[r2SCAN] trigonal Ti4Sn2CN (P-3m1): shear modulus μ = 90.4 GPa, Young modulus = 224 GPa, lateral contraction ratio ν = 0.24, density ρ = 6.44 g/cm^3, K = 143 GPa, universal elastic anisotropy index = 0.03
[r2SCAN] tetragonal CoRh2Pt9 (P4/mmm): shear modulus μ = 87.3 GPa, Young modulus = 235 GPa, lateral contraction ratio ν = 0.35, density ρ = 18.9 g/cm^3, K = 256 GPa, universal elastic anisotropy index = 0.22
[r2SCAN] tetragonal CrRh4CuAl2 (P4/mmm): shear modulus μ = 96.4 GPa, Young modulus = 251 GPa, lateral contraction ratio ν = 0.30, density ρ = 9.16 g/cm^3, K = 212 GPa, universal elastic anisotropy index = 0.76
[r2SCAN] monoclinic SmMoO4F (P2_1/c): shear modulus μ = 35.6 GPa, Young modulus = 93.6 GPa, lateral contraction ratio ν = 0.32, density ρ = 5.30 g/cm^3, K = 84.9 GPa, universal elastic anisotropy index = 0.25
[r2SCAN+rVV10] TaNbCS2 (P3m1): shear modulus μ = 47.8 GPa, Young modulus = 119 GPa, lateral contraction ratio ν = 0.24, density ρ = 7.24 g/cm^3, K = 57.9 GPa, universal elastic anisotropy index = 6.7
[r2SCAN] hexagonal TaMoRh6 (P-6m2): shear modulus μ = 146 GPa, Young modulus = 375 GPa, lateral contraction ratio ν = 0.29, density ρ = 13.1 g/cm^3, K = 291 GPa, universal elastic anisotropy index = 0.10
[r2SCAN+rVV10] rhombohedral Ba5La3S8 (R-3m): shear modulus μ = 33.4 GPa, Young modulus = 84.6 GPa, lateral contraction ratio ν = 0.27, density ρ = 4.83 g/cm^3, K = 60.3 GPa, universal elastic anisotropy index = 1.4
[r2SCAN] Ni6Al2B (Fm-3m): shear modulus μ = 65.8 GPa, Young modulus = 178 GPa, lateral contraction ratio ν = 0.35, density ρ = 7.24 g/cm^3, K = 205 GPa, universal elastic anisotropy index = 0.00
[r2SCAN+U] triclinic Cr(PO4)F (P-1): shear modulus μ = 39.2 GPa, Young modulus = 95.8 GPa, lateral contraction ratio ν = 0.22, density ρ = 3.41 g/cm^3, K = 48.0 GPa, universal elastic anisotropy index = 6.5
[r2SCAN+rVV10] orthorhombic Y5Fe2Te2 (Cmcm): shear modulus μ = 37.4 GPa, Young modulus = 93.6 GPa, lateral contraction ratio ν = 0.25, density ρ = 5.91 g/cm^3, K = 62.4 GPa, universal elastic anisotropy index = 0.15
[r2SCAN] cubic Fe8RuS8 (Fm-3m): shear modulus μ = 44.2 GPa, Young modulus = 113 GPa, lateral contraction ratio ν = 0.28, density ρ = 4.83 g/cm^3, K = 86.2 GPa, universal elastic anisotropy index = 0.03
[r2SCAN] KGdPdO3 (C2/m): shear modulus μ = 47.7 GPa, Young modulus = 121 GPa, lateral contraction ratio ν = 0.27, density ρ = 6.44 g/cm^3, K = 72.8 GPa, universal elastic anisotropy index = 2.1
[r2SCAN] tetragonal ThOs2Si2 (I4/mmm): shear modulus μ = 104 GPa, Young modulus = 265 GPa, lateral contraction ratio ν = 0.27, density ρ = 12.8 g/cm^3, K = 190 GPa, universal elastic anisotropy index = 0.13
[r2SCAN] orthorhombic SrMg2MoN4 (Pmn2_1): shear modulus μ = 44.0 GPa, Young modulus = 116 GPa, lateral contraction ratio ν = 0.32, density ρ = 4.09 g/cm^3, K = 98.6 GPa, universal elastic anisotropy index = 1.2
[r2SCAN] BaCa4Ag5 (P4/mmm): shear modulus μ = 15.7 GPa, Young modulus = 41.1 GPa, lateral contraction ratio ν = 0.31, density ρ = 5.22 g/cm^3, K = 36.6 GPa, universal elastic anisotropy index = 0.10
[r2SCAN] rhombohedral Hf2SnC (hafnium tin carbide) (R3m): shear modulus μ = 97.0 GPa, Young modulus = 238 GPa, lateral contraction ratio ν = 0.23, density ρ = 11.7 g/cm^3, K = 146 GPa, universal elastic anisotropy index = 0.06; vs experiment: Hf2SnC (211 MAX phase, P63/mmc): Young's modulus 237 GPa; Hf2SnC (MAX 211): bulk modulus 169 GPa (anvil cell compression); Hf2SnC (P63/mmc): density 11.8 g/cm³ (theoretical density from lattice parameters)